DFT results

VSbO4 (C2/c)
functional: HSE06
calculated band-gap energy: 2.91 eV

NaHSe (sodium hydroselenide) (Pmn2$_1$, orthorhombic)
functional: HSE06
calculated band-gap energy: 3.52 eV

ordered In$_{0.25}$Ga$_{0.75}$ (R$\bar{3}$m, rhombohedral)
functional: r2SCAN
calculated band-gap energy: 0.00 eV

ZnTe (Cmcm)
functional: r2SCAN+rVV10
calculated band-gap energy: 0.00 eV
lab value: ZnTe (F-43m): band gap 2.3 eV (300 K)